First-principles data

| Crystal | Space group | Case | Functional | Remark | Substitution energy [eV] |
|---|---|---|---|---|---|
| La3CuSiS7 | P63 | O substituting for S (site 2 of 3), 1 in 14 | DFT-r2SCAN | - | -0.9 |
| strontium zinc antimonide (Sr2ZnSb2) | Ibam, #72 | Te on the Sb site (TeSb), on 1 of 12 sublattice sites | r2SCAN+D3(BJ)-ATM | doubtful: it includes the strain energy of another functional's geometry | -0.6 |
| Ti2Sn | P63/mmc | Lu substituting for Sn, 1 in 12 | r2SCAN+SOC | - | 2.3 |
| intermetallic FeIr2Pt | I-4m2, #119 | Co on the Fe site (CoFe), on 1 of 8 sublattice sites | DFT-r2SCAN | - | 0.5 |
| chalcopyrite ZnSnAs2 | I-42d, #122 | Pt on the Zn site (PtZn), on 1 of 8 sublattice sites | DFT-r2SCAN | doubtful | 1.0 |
| TiPt3S3Se5 | Cm, #8 | Te on the Se site (TeSe) (site 5 of 5), on 1 of 10 sublattice sites | r2SCAN+D3(BJ)-ATM | - | 0.3 |
| triclinic La2W2O9 | - | Gd on the La site (GdLa) (site 1 of 2), on 1 of 4 sublattice sites | DFT-r2SCAN | doubtful: it includes the strain energy of another functional's geometry | 0.9 |
| intermetallic HfNbRh6 | P-6m2, #187 | Ru on the Rh site (RuRh) (site 2 of 2), on 1 of 18 sublattice sites | DFT-r2SCAN | - | 0.7 |